Ga$_{2}$In$_{6}$TeSe$_{7}$, Hg-on-In substitution (site 3 of 6) in a sheet, substituted fraction x = 1/12 by BLYP -> CBM depth below vacuum 5.28 eV
(100)-oriented Ru$_{2}$LaSi$_{2}$N surface (I4/mmm), 8.1 Å thick film by HSE06 hybrid DFT (remark: doubtful: it includes the strain energy of another functional's geometry) -> γ$_{surf}$ 2.06 J/m^2
Nb$_{2}$Zr$_{3}$CN$_{4}$ (Cm), W-on-Nb substitution (next to 3 C and 3 N), substituted fraction x = 1/6 by MS-B86bl -> near-Fermi-level density of states (DOS, window half-width ≈ 0.4 eV) 0.322 states/eV per atom
ReK$_{3}$H$_{6}$ (Fm-3m), Rb-on-K substitution (6-fold site), substituted fraction x = 1/12 by r2SCAN meta-GGA -> cell length a 8.581 angstrom, average bond length at the dopant site (6 nearest neighbors) 2.537 angstrom, volumetric strain based on volume per atom 1.762 %
(110)-oriented RhYGe surface (Pnma), 9.1 Å thick film by HISS (remark: doubtful: the cells may differ in a second way, such as a distortion that only some of them made, so their differences needn't come from the stated change) -> near-Fermi-level density of states (DOS, window half-width ≈ 0.2 eV) 0.430 states/eV per atom
Cs4CrTe4 (I-42m), (110) surface, 5.3 Å film by r2SCAN meta-GGA -> largest single-site spin moment (m$_{max}$) 2.856 μB
BiSc$_{4}$Se$_{3}$ (I4/mmm) by r2SCAN meta-GGA -> volume 22.3 Å³/atom
Hf3VN4 (R-3m) by rev-vdW-DF2 -> near-Fermi-level density of states (DOS, window half-width ≈ 0.4 eV) 0.432 states/eV per atom
RhBi4 (P4/nbm), (110) surface, 6.6 Å film by r2SCAN meta-GGA -> calculated band gap 0.00 eV [experiment: bulk RhBi4 (hexagonal): band gap = 0 eV (a metal, no gap)]
Sc$_{3}$Si$_{5}$ (P31m), neutral Si monovacancy (6-fold site), 24-atom supercell by DFT (PBEsol) -> near-Fermi-level density of states (DOS, window half-width ≈ 0.4 eV) 0.379 states/eV per atom
Mo$_{3}$Ta$_{2}$S$_{5}$Se$_{5}$ (P1), Sb-on-Mo substitution (next to 4 S and 2 Se), substituted fraction x = 1/6 by r2SCAN+rVV10 -> cell length a 3.366 angstrom, cell parameter along the b axis 6.608 angstrom, lattice parameter c 14.57 angstrom, average bond length at the dopant site (6 nearest neighbors) 2.624 angstrom, volumetric strain based on volume per atom 3.389 %
ZnAu$_{2}$PtSc$_{4}$ (R-3m), Cu-on-Pt substitution, substituted fraction x = 1/4 by r2SCAN meta-GGA -> cell length a 4.729 angstrom, lattice parameter c 23.21 angstrom, average bond length at the dopant site (8 nearest neighbors) 2.872 angstrom, volumetric strain based on volume per atom -0.276 %
Rh$_{5}$PtNb$_{2}$ (Fmm2), near pair by rev-vdW-DF2 (remark: doubtful: it includes the strain energy of another functional's geometry) -> E$_{int}$ of the pair (< 0 for attraction) 0.079 eV
Fe$_{2}$HfGe (Fm-3m), neutral Fe monovacancy, vs. pure elements, 32 atoms/cell by r2SCAN+rVV10 (remark: doubtful: it includes the strain energy of another functional's geometry) -> formation enthalpy 2.81 eV
GaAlN2, (010) film, about 8 Å thick by HSE06 hybrid DFT -> calculated minimum direct band gap 3.075 eV
(100)-oriented Ga$_{4}$NAs$_{2}$Sb surface (I-42m), 13.8 Å thick film by HSE12 -> calculated band gap 0.00 eV
NiBi4 (P4/nbm), (100) surface, 9.7 Å film by optB86b-vdW -> E$_{vac}$ − E$_{F}$ 3.88 eV
Ga$_{3}$In$_{3}$STe$_{5}$ (Cm) by HISS -> calculated band gap 1.54 eV
AlDy, (110)-oriented film, thickness of about 10 Å, with substitution of the outermost Dy by Lu by r2SCAN meta-GGA -> total magnetic moment per atom 1.22 μB/atom
PdLa$_{3}$ (Cmcm) by optB86b-vdW (remark: doubtful: it includes the strain energy of another functional's geometry) -> E$_{form}$ -0.40 eV/atom
(11-20)-oriented AuCaBa$_{2}$ surface (R3m), 8.9 Å thick film by HISS (remark: doubtful: it includes the strain energy of another functional's geometry) -> γ$_{surf}$ 0.37 J/m^2
(100)-oriented CaBaGe surface (Pnma), 8.5 Å thick film by r2SCAN meta-GGA -> calculated band gap 0.00 eV
ZnAgCuSiSe$_{2}$Te$_{2}$ (C2) by r2SCAN meta-GGA (remark: doubtful) -> conduction-band effective mass 0.10 m_0
Al$_{2}$Cu$_{2}$Ni, (0001)-oriented film, thickness: approx. 10 Å, indexing: ordered cell, substitution: Mn for outermost Al by DFT (PBEsol) -> mean nearest-neighbour distance 2.511 angstrom, thickness d from the bottommost to the topmost atom 7.952 angstrom, d$_{NN}$ between a substituted site and the rest of the film 2.559 angstrom
(101)-oriented Ni$_{2}$Sc$_{3}$Mg surface (P4/mmm), 9.1 Å thick film by DFT (PBEsol) -> near-Fermi-level density of states (DOS, window half-width ≈ 0.2 eV) 0.977 states/eV per atom
CaSrGeO$_{4}$ (Cmcm) by HSE06 hybrid DFT -> ρ 5.083 g cm⁻³, mean nearest-neighbour distance 2.031 angstrom, cell length a 5.352 angstrom, cell parameter along the b axis 12.05 angstrom, lattice parameter c 5.354 angstrom, average bond length from Ca to its 9 closest atoms 2.593 angstrom
Zn$_{4}$Cd$_{3}$O$_{7}$ (Cm), Al-on-Zn substitution (site 3 of 4), substituted fraction x = 1/12 by BEEF-vdW -> calculated energy gap between occupied and unoccupied states 0.000 eV
Zn$_{8}$K$_{4}$SrRb$_{11}$Ge$_{8}$ (Cm) by PBEsol+D3(BJ) (remark: doubtful) -> largest single-site spin moment (m$_{max}$) 0.000 μB
UOS (P4/nmm) by PBEsol+U+SOC -> largest single-site spin moment (m$_{max}$) 1.600 μB, max. abs. orbital moment on a single atom 3.428 μB [experiment: ordered moment = 1.9 μB (for U, neutron diffraction)]
scandium oxyiodide, Br-on-I substitution (2-fold site) in a sheet, with 25% bromine by DFT (PBEsol) (remark: doubtful) -> valence band maximum below the vacuum level 5.79 eV
AlSiS$_{3}$ (P-31m) by DFT (PBEsol) -> stiffness matrix element C33 95.32 GPa, stiffness matrix element C44 36.51 GPa, highest Γ-point phonon frequency of the simulation cell 500.9 1/cm, VRH Poisson's ratio 0.237, speed of sound (longitudinal, polycrystalline) 6.981 km s⁻¹, transverse acoustic velocity v$_{T}$ in polycrystalline form 4.100 km s⁻¹
(11-20)-oriented GaInAg$_{2}$Ca$_{4}$ surface (R-3m), 10.4 Å thick film by HSE06 hybrid DFT -> calculated band gap 0.00 eV